Computed values

formula & system & functional & remark & C_Q(¹⁷O) [MHz] \\
\hline
melt-quenched amorphous InGaZnO4 (quench rate 270 K/ps) & O atom (bonded to 1 In and 3 Ga; 2.94 Å from the defect) at interstitial H (charge -1; as H on metal; nearest metals Zn at 1.6 Å, In at 1.9 Å, Zn at 2.9 Å, In at 3.1 Å and Ga at 3.2 Å) & LAK on r2SCAN geometries & such values missed their lab check; a learned potential made the glass; usually not the lowest form at this charge & 0.89 \\